Simulation summary

Task: estimate the harmonic transition-state theory on RPBE//rev-vdW-DF2 result for CoCl2* dissociation to CoCl* and Cl* on the Co/Si-terminated CoSi(100) surface at a preadsorbed Co coverage of 20.5 nm⁻² (1.17 nm² cell) (remark: it may split as it lands).
Answer: log10(kf/s⁻¹) at 200 °C 12.2, log10(kf/s⁻¹) at 300 °C 12.2 and log10(kf/s⁻¹) at 400 °C 12.3

Q: What does rev-vdW-DF2 give for the band of the bend of OH bonded to Hf and two La (the 2nd highest in wavenumber of 3 such; one mode per cell) at the reacting site after the step O-H* + HfCl4 → O-HfCl3* + HCl on hydroxylated hexagonal La2O3(0001), with 10.0 OH per nm² (1.2 nm² cell) (remark: not checked against measurements; one of several forms of this termination; the product may have lower forms)?
A: The integrated IR absorption intensity per cell, polarised along the surface normal is 3.9 km/mol.